derived from AMSET without the carriers' screening of phonons (r2SCAN's bands fitted to HSE06's, with spin-orbit coupling), and from the phonons' Boltzmann equation (r2SCAN+rVV10) gives Mg₃AsP (space group P3m1) (temperature: 900, bands: hse06, carriers: electrons, doping: 19) a peak figure of merit with electrons at 900 K for the lattice scaled from 300 K of 1.66.
derived from AMSET without the carriers' screening of phonons (r2SCAN's bands fitted to HSE06's, with spin-orbit coupling), and from the phonons' Boltzmann equation (r2SCAN+U) gives tungsten oxide (WO₃) (space group P2₁/c) (temperature: 300) a peak figure of merit with electrons at 900 K for the lattice scaled from 300 K of 0.19.
derived from AMSET without the carriers' screening of phonons (r2SCAN's bands fitted to HSE06's, with spin-orbit coupling), and from the phonons' Boltzmann equation (r2SCAN) gives barium magnesium tin antimonide (BaMg₄SnSb₂) (space group R3̄m) (temperature: 900, bands: hse06, carriers: electrons, doping: 19) a peak figure of merit with electrons at 900 K for the lattice scaled from 300 K of 0.95.
derived from AMSET without the carriers' screening of phonons (r2SCAN's bands fitted to HSE06's, with spin-orbit coupling), and from the phonons' Boltzmann equation (r2SCAN) gives silver indium aluminum oxide (Ag₂InAlO₄) (space group P3̄m1) a peak figure of merit with electrons at 900 K for the lattice scaled from 300 K of 0.070.